Task: estimate the ωB97X-D3(BJ) result for the reactant complex of the protolysis reaction NiCl<sub>2</sub> + CH<sub>3</sub>CH(CH<sub>3</sub>)OH → Ni(CH<sub>3</sub>CH(CH<sub>3</sub>)O)Cl + HCl in the gas phase (triplet).
Answer: d(Ni–Cl) for the bond broken by the reaction 2.14 angstrom, Mayer bond order of the reaction's scissile Ni–Cl bond 0.96, d(H–O) for the bond broken by the reaction 0.97 angstrom, Mayer bond order of the reaction's scissile H–O bond 0.94, Ni-O bond distance (bond that forms during the reaction) 2.01 angstrom and Mayer bond order of the new Ni–O bond made by the reaction 0.37